{"formula": "Ruddlesden-Popper Sr₂TiO₄", "sg": "I4/mmm", "xc": "GW (G0W0@PBE)", "calculated minimum direct energy gap [eV]": 4.014}
{"formula": "Ag2MgSiO4", "sg": "I-4", "case": "at 8 GPa", "xc": "DFT-r2SCAN", "calculated minimum direct energy gap [eV]": 1.547}